First-principles data

YPt [Cmcm] | r²SCAN | zz component of the Y electric-field-gradient tensor in its principal axis system 0.85 ×10²¹ V/m² | EFG asymmetry (Y) 0.49
GaCo2Ca [Pmma, #51] | r²SCAN | zz component of the Ca electric-field-gradient tensor in its principal axis system 1.11 ×10²¹ V/m² | EFG asymmetry (Ca) 0.97 | magnitude of the Ca quadrupole coupling constant 1.10 MHz | highest-frequency Ca NQR line 0.211 MHz | zz component of the Ga electric-field-gradient tensor in its principal axis system 5.79 ×10²¹ V/m² | EFG asymmetry (Ga) 0.32
BiF5 [C2/c] | r2SCAN+rVV10 | zz component of the Bi electric-field-gradient tensor in its principal axis system 65.8 ×10²¹ V/m² | EFG asymmetry (Bi) 0.02 | magnitude of the Bi quadrupole coupling constant 672 MHz | highest-frequency Bi NQR line 112 MHz
SnPd4SrP2 [P4/mmm, #123] | r²SCAN | zz component of the Sr electric-field-gradient tensor in its principal axis system -2.69 ×10²¹ V/m² | EFG asymmetry (Sr) 0.00 | magnitude of the Sr quadrupole coupling constant 19.8 MHz | highest-frequency Sr NQR line 3.31 MHz | zz component of the Sn electric-field-gradient tensor in its principal axis system 1.08 ×10²¹ V/m² | EFG asymmetry (Sn) 0.00
KRb12O7 [R-3, #148] | r2SCAN+rVV10 | zz component of the K electric-field-gradient tensor in its principal axis system -0.14 ×10²¹ V/m² | EFG asymmetry (K) 0.00 | magnitude of the K quadrupole coupling constant 0.202 MHz | highest-frequency K NQR line 0.101 MHz
C12H10N4O2 [P21/c, #14] | r2SCAN+rVV10 | zz component of the O electric-field-gradient tensor in its principal axis system -15.5 ×10²¹ V/m² | EFG asymmetry (O) 0.09 | magnitude of the O quadrupole coupling constant 9.59 MHz | highest-frequency O NQR line 2.87 MHz
CdLiBO3 [P-1, #2] | r²SCAN | zz component of the Li electric-field-gradient tensor in its principal axis system 0.10 ×10²¹ V/m² | EFG asymmetry (Li) 0.27 | magnitude of the Li quadrupole coupling constant 0.097 MHz | highest-frequency Li NQR line 0.049 MHz | zz component of the Cd electric-field-gradient tensor in its principal axis system 5.00 ×10²¹ V/m² | EFG asymmetry (Cd) 0.69
C16H17AlBrNS [P-1, #2] | r2SCAN+rVV10 | zz component of the N electric-field-gradient tensor in its principal axis system -4.63 ×10²¹ V/m² | EFG asymmetry (N) 0.77 | magnitude of the N quadrupole coupling constant 2.29 MHz | highest-frequency N NQR line 2.15 MHz | zz component of the Al electric-field-gradient tensor in its principal axis system 6.88 ×10²¹ V/m² | EFG asymmetry (Al) 0.11
Zn3Pd4La2Ge [P-4m2, #115] | r²SCAN | zz component of the La electric-field-gradient tensor in its principal axis system 3.00 ×10²¹ V/m² | EFG asymmetry (La) 0.37 | magnitude of the La quadrupole coupling constant 14.9 MHz | highest-frequency La NQR line 3.16 MHz | zz component of the Ge electric-field-gradient tensor in its principal axis system -2.16 ×10²¹ V/m² | EFG asymmetry (Ge) 0.00
PbLiRb2F6 [R-3m, #166] | r²SCAN | zz component of the Li electric-field-gradient tensor in its principal axis system 0.36 ×10²¹ V/m² | EFG asymmetry (Li) 0.00 | magnitude of the Li quadrupole coupling constant 0.351 MHz | highest-frequency Li NQR line 0.175 MHz
Al3Rh2RuSc3 [P-62m, #189] | r²SCAN | zz component of the Sc electric-field-gradient tensor in its principal axis system 1.04 ×10²¹ V/m² | EFG asymmetry (Sc) 0.63 | magnitude of the Sc quadrupole coupling constant 5.55 MHz | highest-frequency Sc NQR line 1.14 MHz | zz component of the Ru electric-field-gradient tensor in its principal axis system 8.73 ×10²¹ V/m² | EFG asymmetry (Ru) 0.00
AgNiY3 [C2/m, #12] | r²SCAN | zz component of the Ni electric-field-gradient tensor in its principal axis system 6.22 ×10²¹ V/m² | EFG asymmetry (Ni) 0.34 | magnitude of the Ni quadrupole coupling constant 24.4 MHz | highest-frequency Ni NQR line 12.4 MHz | zz component of the Ag electric-field-gradient tensor in its principal axis system 4.54 ×10²¹ V/m² | EFG asymmetry (Ag) 0.71
Zn7Ir5Sr [Imm2, #44] | r²SCAN | zz component of the Sr electric-field-gradient tensor in its principal axis system 3.14 ×10²¹ V/m² | EFG asymmetry (Sr) 0.24 | magnitude of the Sr quadrupole coupling constant 23.2 MHz | highest-frequency Sr NQR line 3.84 MHz
C8H2Cl5N [P21/m] | r2SCAN+rVV10 | zz component of the N electric-field-gradient tensor in its principal axis system -7.81 ×10²¹ V/m² | EFG asymmetry (N) 0.36 | magnitude of the N quadrupole coupling constant 3.86 MHz | highest-frequency N NQR line 3.25 MHz
Mg3Se2S [Cc, #9] | r2SCAN+rVV10 | zz component of the S electric-field-gradient tensor in its principal axis system 0.40 ×10²¹ V/m² | EFG asymmetry (S) 0.29 | magnitude of the S quadrupole coupling constant 0.673 MHz | highest-frequency S NQR line 0.341 MHz
C8H8ClNO6 [P-1] | r2SCAN+rVV10 | zz component of the N electric-field-gradient tensor in its principal axis system 1.79 ×10²¹ V/m² | EFG asymmetry (N) 0.73 | magnitude of the N quadrupole coupling constant 0.884 MHz | highest-frequency N NQR line 0.825 MHz | zz component of the Cl electric-field-gradient tensor in its principal axis system 0.49 ×10²¹ V/m² | EFG asymmetry (Cl) 0.95
maricite-type FeNaPO4 | r2SCAN+U | zz component of the Na electric-field-gradient tensor in its principal axis system 1.54 ×10²¹ V/m² | EFG asymmetry (Na) 0.37 | magnitude of the Na quadrupole coupling constant 3.88 MHz | highest-frequency Na NQR line 1.98 MHz | zz component of the Fe electric-field-gradient tensor in its principal axis system 17.4 ×10²¹ V/m² | EFG asymmetry (Fe) 0.51
GaPtIrTi [I-4m2, #119] | r²SCAN | zz component of the Ti electric-field-gradient tensor in its principal axis system -1.60 ×10²¹ V/m² | EFG asymmetry (Ti) 0.00 | magnitude of the Ti quadrupole coupling constant 9.56 MHz | highest-frequency Ti NQR line 2.05 MHz | zz component of the Ga electric-field-gradient tensor in its principal axis system 1.96 ×10²¹ V/m² | EFG asymmetry (Ga) 0.00
Mn4AgO8 [I4/m, #87] | r2SCAN+U | zz component of the Ag electric-field-gradient tensor in its principal axis system 15.3 ×10²¹ V/m² | EFG asymmetry (Ag) 0.00 | zz component of the Mn electric-field-gradient tensor in its principal axis system 1.57 ×10²¹ V/m² | EFG asymmetry (Mn) 0.66 | magnitude of the Mn quadrupole coupling constant 12.5 MHz | highest-frequency Mn NQR line 3.51 MHz
TaTiSi2Sb2 [P4mm, #99] | r²SCAN | zz component of the Ti electric-field-gradient tensor in its principal axis system -2.09 ×10²¹ V/m² | EFG asymmetry (Ti) 0.00 | magnitude of the Ti quadrupole coupling constant 12.5 MHz | highest-frequency Ti NQR line 2.68 MHz | zz component of the Ta electric-field-gradient tensor in its principal axis system -14.0 ×10²¹ V/m² | EFG asymmetry (Ta) 0.00
Mn2RuSi [Pmm2] | r²SCAN | zz component of the Ru electric-field-gradient tensor in its principal axis system 5.23 ×10²¹ V/m² | EFG asymmetry (Ru) 0.54 | magnitude of the Ru quadrupole coupling constant 58.2 MHz | highest-frequency Ru NQR line 16.6 MHz | zz component of the Si electric-field-gradient tensor in its principal axis system 1.85 ×10²¹ V/m² | EFG asymmetry (Si) 0.85
SrLa2Te3 [P-3m1] | r2SCAN+rVV10 | zz component of the Sr electric-field-gradient tensor in its principal axis system -0.24 ×10²¹ V/m² | EFG asymmetry (Sr) 0.00 | magnitude of the Sr quadrupole coupling constant 1.80 MHz | highest-frequency Sr NQR line 0.300 MHz | zz component of the La electric-field-gradient tensor in its principal axis system 0.06 ×10²¹ V/m² | EFG asymmetry (La) 0.00
CuBi2F11 [P-1, #2] | r2SCAN+U | zz component of the Cu electric-field-gradient tensor in its principal axis system -22.8 ×10²¹ V/m² | EFG asymmetry (Cu) 0.68 | magnitude of the Cu quadrupole coupling constant 121 MHz | highest-frequency Cu NQR line 65.2 MHz
AlAgTl2F6 [Fm-3m, #225] | r²SCAN | zz component of the Tl electric-field-gradient tensor in its principal axis system 0.00 ×10²¹ V/m² | zz component of the Ag electric-field-gradient tensor in its principal axis system 0.00 ×10²¹ V/m² | zz component of the Al electric-field-gradient tensor in its principal axis system 0.00 ×10²¹ V/m² | zz component of the F electric-field-gradient tensor in its principal axis system 7.31 ×10²¹ V/m² | EFG asymmetry (F) 0.00
RhTbSr3O6 [R-3c, #167] | r²SCAN | zz component of the O electric-field-gradient tensor in its principal axis system 8.11 ×10²¹ V/m² | EFG asymmetry (O) 0.18 | magnitude of the O quadrupole coupling constant 5.02 MHz | highest-frequency O NQR line 1.50 MHz
C7H12Li2O11S [P-1, #2] | r2SCAN+rVV10 | zz component of the S electric-field-gradient tensor in its principal axis system -1.84 ×10²¹ V/m² | EFG asymmetry (S) 0.54 | magnitude of the S quadrupole coupling constant 3.09 MHz | highest-frequency S NQR line 1.62 MHz
olivine ScLiGeO4 | r²SCAN | zz component of the Li electric-field-gradient tensor in its principal axis system -0.145 ×10²¹ V/m² | EFG asymmetry (Li) 1 | magnitude of the Li quadrupole coupling constant 0.140 MHz | highest-frequency Li NQR line 0.081 MHz | zz component of the Sc electric-field-gradient tensor in its principal axis system 2.91 ×10²¹ V/m² | EFG asymmetry (Sc) 0.50
In5AuBa [P4/mmm, #123] | r²SCAN | zz component of the Ba electric-field-gradient tensor in its principal axis system 2.91 ×10²¹ V/m² | EFG asymmetry (Ba) 0.00 | magnitude of the Ba quadrupole coupling constant 16.6 MHz | highest-frequency Ba NQR line 8.30 MHz
La2IrAgZn [P21/m] | r²SCAN | zz component of the Ag electric-field-gradient tensor in its principal axis system 7.80 ×10²¹ V/m² | EFG asymmetry (Ag) 0.44 | zz component of the Zn electric-field-gradient tensor in its principal axis system -6.29 ×10²¹ V/m² | EFG asymmetry (Zn) 0.13 | magnitude of the Zn quadrupole coupling constant 18.6 MHz | highest-frequency Zn NQR line 5.55 MHz
YAl4 [Imma] | r²SCAN | zz component of the Y electric-field-gradient tensor in its principal axis system -1.54 ×10²¹ V/m² | EFG asymmetry (Y) 0.12
BiSb2Te4 [R-3m, #166] | r2SCAN+rVV10 | zz component of the Bi electric-field-gradient tensor in its principal axis system 4.07 ×10²¹ V/m² | EFG asymmetry (Bi) 0.00 | magnitude of the Bi quadrupole coupling constant 41.6 MHz | highest-frequency Bi NQR line 6.93 MHz | zz component of the Sb electric-field-gradient tensor in its principal axis system -6.66 ×10²¹ V/m² | EFG asymmetry (Sb) 0.00
CdAt2 [R-3m] | r2SCAN+rVV10 | zz component of the Cd electric-field-gradient tensor in its principal axis system -0.20 ×10²¹ V/m² | EFG asymmetry (Cd) 0.00 | zz component of the At electric-field-gradient tensor in its principal axis system -7.28 ×10²¹ V/m² | EFG asymmetry (At) 0.00